First-principles data

the nitrogen vacancy with an added fluorine atom near the interface of Si$_3$N$_4$ deposited on the polar faces of GaN (amorphous Si$_3$N$_4$ on GaN(0001) (Ga face), interface no. 1, 3.4 Å from the interface into the Si$_3$N$_4$) was studied in HISS (remark: one site in one model; shallow levels aren't counted), where its stable charge with the Fermi level at the VBM of GaN equals 2 e and its stable charge with the Fermi level at the CBM of GaN equals 0.00 e.

Within HISS, Ge on Ga's site with added H near the interface of SiO2 on the polar faces of GaN (Ga-face GaN(0001)/SiO$_2$, interface no. 1, 3.2 Å on the GaN side) (remark: one site in one model; shallow levels aren't counted) is found to have a stable charge with the Fermi level at the VBM of GaN of 2 e and a stable charge with the Fermi level at the CBM of GaN of 0.00 e.